First-principles data

a shorted capacitor of polar (Pca21) HfO2 (001) between W(110) electrodes, 8 cation planes thick, bcc W strained to fit the film, abrupt single-domain model, polarization counted from cubic fluorite, with 1/2 O added and 1/2 H added for each outermost cation at its top interface, polarized away from the top interface, planes counted from the interface that the polarization points away from by r²SCAN+rVV10 (remark: not checked against measurements) → density of states at the Fermi level in cation plane 7 0.0087 per eV per cation, density of states at the Fermi level in cation plane 8 0.25 per eV per cation
t-PbZr0.5Ti0.5O3(001) (space group P4mm) between TiC(001) electrodes in short circuit, 16 cation planes thick, ending in (Zr,Ti)O2 below and PbO above, ordered alloy, rock-salt TiC strained to fit the film, abrupt single-domain model, polarized away from the top interface, planes counted from the interface that the polarization points away from by r²SCAN+rVV10 (remark: not checked against measurements; the electrode is strained by up to 7.7%) → density of states at the Fermi level in cation plane 7 7.9e-07 per eV per cation, density of states at the Fermi level in cation plane 8 1.2e-06 per eV per cation, density of states at the Fermi level in cation plane 9 4.1e-06 per eV per cation, density of states at the Fermi level in cation plane 10 2e-05 per eV per cation, density of states at the Fermi level in cation plane 11 5.5e-05 per eV per cation, density of states at the Fermi level in cation plane 12 0.00033 per eV per cation
shorted capacitor of tetragonal (P4mm) PbTiO3 (001) between Ru(0001) electrodes, 11 cation planes thick, ending in TiO2, hcp Ru strained to fit the film, abrupt single-domain model, planes counted from the interface that the polarization points away from by r²SCAN+rVV10 (remark: not checked against measurements) → density of states at the Fermi level in cation plane 7 0.013 per eV per cation, density of states at the Fermi level in cation plane 8 0.00062 per eV per cation, density of states at the Fermi level in cation plane 9 0.049 per eV per cation, density of states at the Fermi level in cation plane 10 0.018 per eV per cation, density of states at the Fermi level in cation plane 11 0.28 per eV per cation
a shorted capacitor of wurtzite Al0.67Sc0.33N (0001) between W(110) electrodes, 8 cation planes thick, ordered alloy with zigzag chains of the rarer cation, bcc W strained to fit the film, abrupt single-domain model, with 2/3 N added for each outermost cation at its top interface, polarized away from the top interface, planes counted from the interface that the polarization points away from by r²SCAN+rVV10 (remark: not checked against measurements; an electrode reconstructed) → density of states at the Fermi level in cation plane 7 0.0097 per eV per cation, density of states at the Fermi level in cation plane 8 0.043 per eV per cation
shorted metal-ferroelectric-metal structure of Pca2_1 Hf0.5Zr0.5O2(001) with Ti(0001) as top and bottom electrodes, 8 cation planes thick, ordered alloy, hcp Ti strained to fit the film, abrupt single-domain model, polarization counted from cubic fluorite, polarized from bottom to top, with one O moved from the film's outermost layer into the electrode at the bottom interface, one per 79 Å², neutral cell, planes counted from the interface that the polarization points away from by r²SCAN+rVV10 (remark: not checked against measurements; the film became distorted at an interface) → density of states at the Fermi level in cation plane 7 0.036 per eV per cation, density of states at the Fermi level in cation plane 8 0.20 per eV per cation
shorted metal-ferroelectric-metal structure of Pca2_1 ZrO2(001) with Mo(110) as top and bottom electrodes, 8 cation planes thick, bcc Mo strained to fit the film, abrupt single-domain model, polarization counted from cubic fluorite, with 1/2 O removed for each outermost cation at its top interface, polarized away from the top interface, planes counted from the interface that the polarization points away from by r²SCAN+rVV10 (remark: not checked against measurements) → density of states at the Fermi level in cation plane 7 0.0072 per eV per cation, density of states at the Fermi level in cation plane 8 0.15 per eV per cation
short-circuited TaN(111)/Hf0.5Zr0.5O2(001)/TaN(111) capacitor with a polar Pca2_1 film and Ta-terminated electrodes, 8 cation planes thick, ordered alloy, rock-salt TaN strained to fit the film, abrupt single-domain model, polarization counted from cubic fluorite, with 1/2 F added for each outermost cation at its top interface, polarized away from the top interface, planes counted from the interface that the polarization points away from by r²SCAN+rVV10 (remark: not checked against measurements; an electrode reconstructed) → density of states at the Fermi level in cation plane 7 0.0075 per eV per cation, density of states at the Fermi level in cation plane 8 0.17 per eV per cation